According to r2SCAN, Cd₂MgSe₃ (No. 4) (uniaxial strain ε = +0.5% along [010]) has a m_h* (harmonic average over directions) of 0.418 mₑ, an energy relative to the unstrained structure of 0.095 meV per atom and an axial stress under uniaxial loading (tensile positive) of 0.219 GPa.

According to r2SCAN, LaYIn2O6 (P4/mmm) (remark: doubtful) has a m_h* (harmonic average over directions) of 0.652 mₑ.

At the PBE level, InAl2GaPAs3 (Pm) (remark: doubtful) shows a m_h* (harmonic average over directions) of 0.151 mₑ.

At the PBE level, BaO₄Sn₃ (No. 8) (lattice parameters set to PbSn₃O₄ values) shows a m_h* (harmonic average over directions) of 1.383 mₑ.

According to r2SCAN, paraelectric LiO₃Ta (at 8 GPa) has a m_h* (harmonic average over directions) of 0.733 mₑ.

According to PBE, MgLu2O4 (I4/mmm) (on the lattice of MgSc2O4) has a m_h* (harmonic average over directions) of 1.209 mₑ.

At the r²SCAN+rVV10 level, Pb8SSe4Te3 (Pm) (remark: doubtful) shows a m_h* (harmonic average over directions) of 0.149 mₑ.

According to PBEsol, Na2BiNbO6 (R3) (remark: doubtful) has a m_h* (harmonic average over directions) of 3.605 mₑ.

At the r2SCAN level, Hf₃O₈Zr (No. 1) shows a m_h* (harmonic average over directions) of 2.519 mₑ.

At the vdW-DF-C09 level, GeN₄Si₂ (No. 11) (at 5 GPa) shows a m_h* (harmonic average over directions) of 1.068 mₑ.

At the r2SCAN level, Al₃As₇Ga₄ (No. 8) (Cm ordered phase, 48% dissimilar pairs) shows a m_h* (harmonic average over directions) of 0.186 mₑ.

At the PBE+D3(BJ) level, MgO (No. 225) shows a m_h* (harmonic average over directions) of 0.870 mₑ.

At the PBEsol level, B3 AlAs shows a m_h* (harmonic average over directions) of 0.232 mₑ.

At the PBE level, a 2D slab of GaInSe₂ (biaxial in-plane strain ε = +0.75%) shows a m_h* (harmonic average over directions) of 3.157 mₑ, an energy relative to the unstrained structure of 0.656 meV per atom and a mean normal membrane stress (tension positive) of 0.531 N/m.

According to GLLB-SC, CSn (No. 186) (ε_biax = +1% in the (0001) plane) has a m_h* (harmonic average over directions) of 0.188 mₑ.

At the AM05 level, O₆SnSr₂Zr (No. 123) (lattice parameters set to Ba₂ZrSnO₆ values) (remark: doubtful) shows a m_h* (harmonic average over directions) of 1.211 mₑ.

At the SCAN level, HAlO2 (Pa-3) shows a m_h* (harmonic average over directions) of 1.116 mₑ.

At the PBEsol+D3 level, F₈Li₆Mg (No. 225) (ε_biax = +1% in the (110) plane) (remark: doubtful) shows a m_h* (harmonic average over directions) of 3.211 mₑ.

According to optB88-vdW, C₂HfSi (No. 186) (ε_biax = -1.6% in the (0001) plane) has a m_h* (harmonic average over directions) of 0.286 mₑ.

At the r2SCAN level, C₆Si₅Sn (No. 5) (ε_biax = +1.6% in the (100) plane) shows a m_h* (harmonic average over directions) of 0.476 mₑ, an energy relative to the unstrained structure of 8.934 meV per atom and a mean in-plane stress σ_∥ (positive = tensile) of 7.956 GPa.

At the r2SCAN level, Be₅Cd₃Hg₃S₁₂Zn (No. 157) (ε_biax = -1.5% in the (0001) plane) shows a m_h* (harmonic average over directions) of 0.470 mₑ, an energy relative to the unstrained structure of 3.482 meV per atom and a mean in-plane stress σ_∥ (positive = tensile) of -1.754 GPa.

According to LAK, Na2MgSe2 (Ibam) (+1.2% uniaxial strain along [001]) (remark: doubtful) has a m_h* (harmonic average over directions) of 0.723 mₑ.

According to r2SCAN, Ge2ZrHfO6 (Amm2) has a m_h* (harmonic average over directions) of 0.804 mₑ.

Experimentally, TiO2 (anatase, I41/amd) has a hole mass of 0.8 m_e (298 K). According to GFN1-xTB (tight binding), O₂Ti(B) (No. 12) (remark: doubtful) has a m_h* (harmonic average over directions) of 3.020 mₑ.